Simulation summary

We ran r2SCAN+D4 on the (100) surface plane of Si4ON4H2 (space group Cmc2_1) and found that its surface formation energy is 0.11 J/m^2.
When MgCuTe2Se2O10 (space group P-1) is calculated with r2SCAN+U+rVV10, the heat of formation is -1.26 eV per atom.